r2SCAN with semicore states gives an O atom (bonded to 4 In at 2.18 to 2.23 Å) in amorphous indium gallium zinc oxide with an atomic ratio of In:Ga:Zn = 3:2:1 (quenched structure 8, no defects) (remark: such values missed their lab check; a learned potential made the glass) a nuclear quadrupole coupling constant C_Q of ¹⁷O of -1.91 MHz.
HSE06 on r2SCAN geometries gives an O atom (bonded to 4 In; 3.72 Å from the defect) at an O vacancy (charge +2; the missing O was bonded to 3 In and 1 Zn; nearest metals Zn at 2.0 Å, In at 2.4 Å, In at 2.5 Å, In at 2.6 Å and In at 3.3 Å) in a-InZnO (In:Zn = 2:1) (remark: such values missed their lab check; a learned potential made the glass) a nuclear quadrupole coupling constant C_Q of ¹⁷O of -3.45 MHz.